First-principles data

| Formula | Space group | System | Theory | Result |
|---|---|---|---|---|
| K2NaFeO3 | Cmme | Br substituting for O (next to 1 Fe), 1 in 12 | DD-PBE0 | calculated widest gap near the Fermi level 3.135 eV; calculated gap between filled and empty levels 3.135 eV; net spin moment of the cell 1 μB; largest spin moment on one atom 3.865 μB |
| BaAgBi | P4/nmm | - | HSE06 | calculated band gap 0.0 eV |
| Cd2Hg2ZnSe5 | I-4m2 | - | PBEsol | bulk modulus 54 GPa |
| Ag2CdSiSSe3 (010) surface | Cm | d_slab = 4.1 Å | r2SCAN | calculated smallest direct gap 2.433 eV |
| IrAsTe | P21/c | (100) surface, 12.4 Å film | LDA | electron affinity 4.5 eV |
| Ni8AgCu4Sn3 | Pmmm | Ga-for-Ni substitution (Ga_Ni) (next to 2 Ag, 4 Cu, 4 Ni and 2 Sn), 1/16 substitution | HISS | density of states within about 0.4 eV of the Fermi level 0.291 states/eV per atom |
| Rh3Cu2Ag2 | Cmcm | - | PBEsol | density of states within about 0.4 eV of the Fermi level 0.946 states/eV per atom; spin polarisation near the Fermi level -3.94 %; largest spin moment on one atom 0.268 μB; energy of mixing from Rh3Cu4 and Rh3Ag4 in the I4/mmm structure 43.03 meV/atom |
| UNI | P4/nmm | ultrathin sheet, 1-layer | LDA+U | electron affinity 4.0 eV |